Computed values

monoclinic LiCuCO3 in P21/c, O_i center by r2SCAN with HSE06 band edges (remark: further charges may be stable) -> number of unpaired electrons per defect of charge -1 1, number of unpaired electrons per defect of charge -2 0.00
hexagonal Y5Sn3(0001) slab in P63/mcm, terminated by a half layer of Y, with Y3Sn3 beneath by DFT-r2SCAN -> electron work function 2.64 eV
sapphire (alumina), Zn_Al–La_Al pair by DFT-HSE06 -> binding energy (La_Al^+ + Zn_Al^0 -> (La_Al-Zn_Al)^+, energy cost of separating the pair) 0.66 eV, binding energy (La_Al^0 + Zn_Al^0 -> (La_Al-Zn_Al)^0, energy cost of separating the pair) 0.75 eV, binding energy (La_Al^0 + Zn_Al^- -> (La_Al-Zn_Al)^-, energy cost of separating the pair) 0.11 eV
inverse spinel magnesium gallate in Imma, Fe_Mg center by r2SCAN with HSE06 band edges -> spectral width of the emission at T = 300 K (h⁺ capture, initial q = 0) 0.61 eV
cubic ordered GaSb0.75As0.25(210) slab in P-43m, terminated by a half layer of SbAs, with Ga beneath, from the bulk band edges by r2SCAN+rVV10 -> E_vac − E_CBM 4.60 eV
monoclinic ordered AgGaSe1.5S0.5(110) slab in C2, S-terminated, with Ga beneath, from the bulk band edges by DFT-HSE06 -> ionization energy 6.29 eV
Hf3Sn2S8 in C2/m, (100) surface, ending in Sn over 4 S by DFT-r2SCAN -> tensile surface stress τ averaged over in-plane directions 0.1 N/m
Ga2Te5 in I4/m, self-trapped electron by r2SCAN+rVV10 (remark: no self-trapped carrier was found) -> polaron self-trapping energy 0.00 eV